With r2SCAN meta-GGA, we obtain for Cd4BeTe5 (space group No. 160) (uniaxial ε_[0001] = +2%, ε⊥ = 0) an E_strain of 3.241 meV per atom and a uniaxial stress (tension positive) of 1.562 GPa.
With PET-MAD-S 1.6 (machine-learned potential), we obtain for Th2NAsO (space group No. 156) (under biaxial strain of +1% in the (0001) plane) an E_strain of 2.472 meV per atom and an avg. in-plane stress (+ = tension) of 1.968 GPa.
Calculations on ordered Mg0.25Cd0.25Zn0.5S (space group No. 121) (under uniaxial strain of -0.75% in the [110] direction) with r2SCAN meta-GGA yield an E_strain of 0.284 meV per atom and a uniaxial stress (tension positive) of -0.562 GPa.
Calculations on Sc2ZnGeN4 (space group No. 82) (under biaxial strain of +2.4% in the (110) plane) with MACE-MPA-0 (machine-learned potential) yield an E_strain of 9.279 meV per atom and an avg. in-plane stress (+ = tension) of 4.819 GPa.
With EAM (force field), we obtain for TaPt (space group No. 129) (under biaxial strain of +1.5% in the (100) plane) an E_strain of 2.457 meV per atom and an avg. in-plane stress (+ = tension) of 1.474 GPa.
Calculations on TeS2 (space group No. 5) (under biaxial strain of +2.4% in the (100) plane) with PET-OMAD-S+D3(BJ) (machine-learned potential) (remark: doubtful: it relaxed to a cell whose proportions differ from the given one's by over 8%) yield an E_strain of 6.094 meV per atom and an avg. in-plane stress (+ = tension) of 1.452 GPa.
With SevenNet-l3i5 (machine-learned potential), we obtain for ordered GeS0.5Te0.5 (space group No. 8) (under biaxial strain of +1% in the (100) plane) (remark: doubtful: it relaxed to a cell whose proportions differ from the given one's by over 8%) an E_strain of 0.993 meV per atom and an avg. in-plane stress (+ = tension) of 0.647 GPa.
With OFR2, we obtain for face-centered cubic Au (under uniaxial strain of +1.5% in the [001] direction) (remark: doubtful: the k-mesh, or the interpolation on it, may be too coarse) an E_strain of -0.369 meV per atom and a uniaxial stress (tension positive) of 0.144 GPa.
With PET-MAD-S 1.6 (machine-learned potential), we obtain for stannite Cu2CdSnS4 (under uniaxial strain of +2.4% in the [100] direction) an E_strain of 1.322 meV per atom and a uniaxial stress (tension positive) of 0.853 GPa.
With MACE-MPA-0 (machine-learned potential), we obtain for HfTe (space group No. 109) (+4.5% [110]/[001] shear strain) an E_strain of 10.08 meV per atom and a τ of 3.076 GPa.
Calculations on MgCu2SiS4 (space group No. 31) (under biaxial strain of +1% in the (001) plane) with DFT-LDA yield an E_strain of 1.652 meV per atom and an avg. in-plane stress (+ = tension) of 1.476 GPa.
With N12, we obtain for InAlPAs (space group P3m1) (-4.5% uniaxial strain along [1-100], other dimensions held) an E_strain of 19.91 meV per atom and a uniaxial stress (tension positive) of -6.047 GPa.
With PET-OMat-S (machine-learned potential), we obtain for clinosafflorite (CoAs2) (under uniaxial strain of -1% in the [010] direction) an E_strain of 1.340 meV per atom and a uniaxial stress (tension positive) of -2.647 GPa.
With PET-OMAD-S (machine-learned potential), we obtain for ordered CuIn0.5Ga0.5S2 (space group No. 82) (under uniaxial strain of +1.5% in the [110] direction) an E_strain of 1.004 meV per atom and a uniaxial stress (tension positive) of 1.125 GPa.
With DFT (PBEsol), we obtain for CsRb2BiF6 (space group R3) (-0.5% biaxial strain in the (0001) plane) an E_strain of 0.157 meV per atom and an avg. in-plane stress (+ = tension) of -0.214 GPa.
Calculations on TaRuAs (space group No. 216) (under biaxial strain of -1.5% in the (111) plane) with DFT (PBEsol) yield an E_strain of 8.271 meV per atom and an avg. in-plane stress (+ = tension) of -5.028 GPa.